Calculated properties

formula; space group; system; method; remark; result
SrCaMnGaO5; C2, monoclinic; at 600 K; r2SCAN+U; -; "cubic anharmonicity of the forces at classical thermal amplitudes as a percentage of the harmonic term 24; four-phonon share of heat-carrying phonon scattering in per cent 11; tunnelling contribution as a percentage of thermal conductivity 36"
wurtz-kesterite Li2CoSnS4; -; -; r2SCAN and PBEsol+U; signs depend on the cell's orientation; "piezoelectric charge coefficient d31 1.0 pC/N; piezoelectric charge coefficient d32 -1.1 pC/N; piezoelectric charge coefficient d33 0.0 pC/N; piezoelectric charge coefficient d35 4.5 pC/N"